{"formula": "bare NiSi(010), in the setting Pnma, whose b is the shortest axis", "case": "surface Ni atom (bonded to 4 Si, and to As of the adsorbate; 0.2 Å above the adsorbate-free surface's top heavy atom) beside intact adsorbed AsH3, coverage 0.89 per nm²", "xc": "RPBE ΔSCF on r2SCAN+rVV10 geometries", "remark": "its lab check passed, but had no case like this; the thin slab distorts; the surface is metastable, as it has a lower form; its calibration, in a metal, may not carry over; at best metastable, as a reacted form is lower", "binding energy of the Ni 2p3/2 photoemission line (zero at the Fermi level, calibrated using one measured line) [eV]": 853.15}
{"formula": "clean NiAl(110)", "case": "surface Ni atom (bonded to 6 Al and 4 Ni, and to Cl of the adsorbate; 0.2 Å below the adsorbate-free surface's top heavy atom; one of 2 alike) beside reacted Cl2 (split into 2 × Cl (on Al and Ni)), adsorbed at a surface density of 1.08 × 10¹⁴ per cm²", "xc": "r2SCAN ΔSCF on r2SCAN+rVV10 geometries", "remark": "its lab check passed, but had no case like this; other products may be lower", "binding energy of the Ni 2p3/2 photoemission line (zero at the Fermi level, calibrated using one measured line) [eV]": 852.48, "ΔE_B(Ni 2p3/2) relative to the substrate line [eV]": -0.40, "initial-state contribution to the Ni 2p3/2 core-level shift relative to the substrate peak [eV]": -0.31, "ΔBE_final(Ni 2p3/2) vs. substrate peak [eV]": -0.09}